Computed values

r2SCAN + a Boltzmann size-effect model predicts that Nb2AlC MAX phase ((10-11) top surface, current in that plane and perpendicular to [-12-10], single crystal with fully diffuse surfaces) (remark: not checked against measurements; its bulk resistivity comes from a calculation that missed its lab check) has a thin-film resistivity at 295 K and 5 nm thickness of 102 μΩ·cm, a thin-film resistivity at 295 K and 10 nm thickness of 80.7 μΩ·cm and a thin-film resistivity at 295 K and 20 nm thickness of 68.8 μΩ·cm.
r2SCAN + a Boltzmann size-effect model predicts that CaPd5 (P6/mmm, no. 191) ((0001) top surface, current along [11-20], single crystal with fully diffuse surfaces) (remark: not checked against measurements; its bulk resistivity comes from a calculation that missed its lab check) has a thin-film resistivity at 295 K and 5 nm thickness of 27.2 μΩ·cm, a thin-film resistivity at 295 K and 10 nm thickness of 24.7 μΩ·cm and a thin-film resistivity at 295 K and 20 nm thickness of 23.3 μΩ·cm.
PBEsol + a Boltzmann size-effect model gives CaPt5 (P6/mmm, no. 191) (averaged over orientations, single crystal with fully diffuse surfaces) (remark: not checked against measurements; its bulk resistivity comes from a calculation that missed its lab check) a thin-film resistivity at 295 K and 5 nm thickness of 29.5 μΩ·cm, a thin-film resistivity at 295 K and 10 nm thickness of 23.3 μΩ·cm, a thin-film resistivity at 295 K and 20 nm thickness of 20.1 μΩ·cm and a thin-film resistivity at 295 K and 50 nm thickness of 18.2 μΩ·cm.
r2SCAN + a Boltzmann size-effect model predicts that CrB-type VB (Cmcm) ((100) top surface, current along [001], single crystal with fully diffuse surfaces) (remark: not checked against measurements; its bulk resistivity comes from a calculation that missed its lab check) has a thin-film resistivity at 295 K and 5 nm thickness of 19.7 μΩ·cm, a thin-film resistivity at 295 K and 10 nm thickness of 14.5 μΩ·cm and a thin-film resistivity at 295 K and 20 nm thickness of 11.6 μΩ·cm.
RPBE + a Boltzmann size-effect model gives Li2PdAl (F-43m) (averaged over orientations, single crystal with fully diffuse surfaces) (remark: not checked against measurements; its bulk resistivity comes from a calculation that missed its lab check) a thin-film resistivity at 295 K and 5 nm thickness of 15.9 μΩ·cm, a thin-film resistivity at 295 K and 10 nm thickness of 12.0 μΩ·cm, a thin-film resistivity at 295 K and 20 nm thickness of 9.94 μΩ·cm and a thin-film resistivity at 295 K and 50 nm thickness of 8.70 μΩ·cm.
r2SCAN + a Boltzmann size-effect model gives CaCu5 (P6/mmm, no. 191) ((10-11) top surface, current in that plane and perpendicular to [-12-10], single crystal with fully diffuse surfaces) (remark: not checked against measurements; its bulk resistivity comes from a calculation that missed its lab check) a thin-film resistivity at 295 K and 5 nm thickness of 20.2 μΩ·cm, a thin-film resistivity at 295 K and 10 nm thickness of 13.0 μΩ·cm and a thin-film resistivity at 295 K and 20 nm thickness of 9.21 μΩ·cm.
r2SCAN + a Boltzmann size-effect model gives Ru2Al3 (I4/mmm, no. 139) ((111) top surface, current along [1-10], single crystal with fully diffuse surfaces) (remark: not checked against measurements; its bulk resistivity comes from a calculation that missed its lab check) a thin-film resistivity at 295 K and 5 nm thickness of 24.0 μΩ·cm, a thin-film resistivity at 295 K and 10 nm thickness of 16.3 μΩ·cm and a thin-film resistivity at 295 K and 20 nm thickness of 11.7 μΩ·cm.
r2SCAN + a Boltzmann size-effect model gives epsilon-Ti2N (P42/mnm) ((110) top surface, current along [001], single crystal with fully diffuse surfaces) (remark: not checked against measurements; its bulk resistivity comes from a calculation that missed its lab check) a thin-film resistivity at 295 K and 5 nm thickness of 17.5 μΩ·cm, a thin-film resistivity at 295 K and 10 nm thickness of 15.1 μΩ·cm and a thin-film resistivity at 295 K and 20 nm thickness of 14.0 μΩ·cm.
r2SCAN + a Boltzmann size-effect model predicts that LiPdIn2 (Fm-3m, no. 225) ((111) top surface, current in that plane and perpendicular to [10-1], single crystal with fully diffuse surfaces) (remark: not checked against measurements; its bulk resistivity comes from a calculation that missed its lab check) has a thin-film resistivity at 295 K and 5 nm thickness of 23.8 μΩ·cm, a thin-film resistivity at 295 K and 10 nm thickness of 16.8 μΩ·cm and a thin-film resistivity at 295 K and 20 nm thickness of 13.0 μΩ·cm.
r2SCAN + a Boltzmann size-effect model gives Ga (Cmcm, no. 63) ((001) top surface, current along [100], single crystal with fully diffuse surfaces) (remark: the lattice has imaginary phonons at 295 K in one or more functionals) a thin-film resistivity at 295 K and 5 nm thickness of 19.0 μΩ·cm, a thin-film resistivity at 295 K and 10 nm thickness of 15.9 μΩ·cm and a thin-film resistivity at 295 K and 20 nm thickness of 14.1 μΩ·cm.
r2SCAN + a Boltzmann size-effect model gives CaNi2Ge2 (I4/mmm, no. 139) ((110) top surface, current in that plane and perpendicular to [1-10], single crystal with fully diffuse surfaces) (remark: not checked against measurements; its bulk resistivity comes from a calculation that missed its lab check) a thin-film resistivity at 295 K and 5 nm thickness of 23.8 μΩ·cm, a thin-film resistivity at 295 K and 10 nm thickness of 20.2 μΩ·cm and a thin-film resistivity at 295 K and 20 nm thickness of 18.2 μΩ·cm.
r2SCAN + a Boltzmann size-effect model gives 9R Li (R-3m, no. 166) ((0001) top surface, current in that plane and perpendicular to [11-20], single crystal with fully diffuse surfaces) a thin-film resistivity at 295 K and 5 nm thickness of 19.9 μΩ·cm, a thin-film resistivity at 295 K and 10 nm thickness of 14.8 μΩ·cm and a thin-film resistivity at 295 K and 20 nm thickness of 12.0 μΩ·cm.